DFT results

[r2SCAN] Y2ZnTiO6 (R-3): E_f = -3.23 eV/atom
[MS-PBEl] orthorhombic Cu3SbS2Te2 (Cmm2) (remark: doubtful: it includes the strain energy of another functional's geometry): E_f = 0.05 eV/atom
[LDA] trigonal RbCsSeF6 (P3m1) (remark: doubtful: it includes the strain energy of another functional's geometry): E_f = -2.47 eV/atom
[MS0] SrZnOTe (P63mc): E_f = -1.72 eV/atom
[r2SCAN] AgZnVS2O2 (C2): E_f = -1.26 eV/atom
[MACE-MPA-0 (machine-learned potential)] tetragonal GaNiHf2 (P4/mmm): E_f = -0.40 eV/atom
[PET-MAD-S 1.6 (machine-learned potential)] trigonal In2Au2MgSr (P-3m1): E_f = -0.60 eV/atom
[SCAN+rVV10] rhombohedral CdCa2TeO6 (R3): E_f = -2.25 eV/atom
[PBEsol] Sr2FeCuO6 (R-3): E_f = -1.78 eV/atom
[PET-MAD-S 1.6 (machine-learned potential)] orthorhombic Sn2Si5C (Cmm2): E_f = 0.34 eV/atom
[r2SCAN] hexagonal WCoN2 (P63mc) (remark: not the ground state): E_f = -0.28 eV/atom
[optB88-vdW] rhombohedral rubidium hexafluorobromate (R-3m): E_f = -1.75 eV/atom